| Formula | Space group | Functional | Result |
|---|---|---|---|
| Sc4AlC2Bi | P-6m2 | DFT (r2SCAN) | Vzz(Bi) -81.2 ×10²¹ V/m²; Bi quadrupolar asymmetry parameter ηQ 0.00; magnitude of CQ(Bi) 829 MHz; highest nuclear quadrupole resonance frequency of bismuth 138 MHz |
| Mn4Y8Ba5O21 | I4/m | r²SCAN+U | Vzz(Mn) 4.49 ×10²¹ V/m²; Mn quadrupolar asymmetry parameter ηQ 0.18; magnitude of CQ(Mn) 35.9 MHz; highest nuclear quadrupole resonance frequency of manganese 10.7 MHz |